According to PBEsol, In substituting for Mg (In_Mg) in tetragonal Al3Pt4MgCa2 (space group P-4m2) (1 out of 4) has a substitution energy E_sub of 0.40 eV.